Simulation summary

Within transition-state theory on r²SCAN+rVV10, the reaction O-AlEt2* + N2O → O-AlEt(OEt)* + N2 (oxidant's insertion; following O-H* + AlEt3 → O-AlEt2* + C2H6; the grafted Al is bonded to one O and one OH of the surface) on low-cristobalite SiO2(101) carrying 4.9 single (Q³) SiOH groups per 100 Å² (calculated in a cell of 1.63 square nanometers) (remark: not checked against measurements) is found to have a log10 of the rate of crossing the barrier in s⁻¹ (from the gas at 1 Torr, per free site, 100 °C) of -13.5, a log10 of the rate of crossing the barrier in s⁻¹ (from the gas at 1 Torr, per free site, 200 °C) of -10.2, a log10 of the rate of crossing the barrier in s⁻¹ (from the gas at 1 Torr, per free site, 300 °C) of -7.9, a log10 of the rate of crossing the barrier in s⁻¹ (from the gas at 1 Torr, per free site, 400 °C) of -6.4, a log10 of the rate constant of crossing the barrier in s⁻¹ (from the adsorbed state, 100 °C) of -6.9 and a log10 of the rate constant of crossing the barrier in s⁻¹ (from the adsorbed state, 200 °C) of -2.9.